Formula & Case & Method & Remark & Bader charge on Hf in the ground state [e] & Bader charge on Hf in the core-hole state, including the charge of the hole [e] & Screening electrons gained by the adsorbate with the core hole (Bader count, which overstates charge transfer) \\
\hline
OH-terminated m-HfO₂(1̄11) (terminal OH: 2.3 nm⁻², bridging OH: 2.3 nm⁻²) & Hf atom (in C6H17HfN2O; bonded to 2 N and O, and to 2 O of the surface) of the adsorbed product of the step O-Hf(NEtMe)3* + H2O → O-Hf(NEtMe)2(OH)* + HNEtMe (earlier: Hf(NEtMe)4 binds at O-H and loses NEtMe as HNEtMe), surface coverage 0.76 nm⁻² & r2SCAN on r2SCAN+rVV10 geometries & the product may have lower forms & 2.46 & 2.53 & 0.39 \\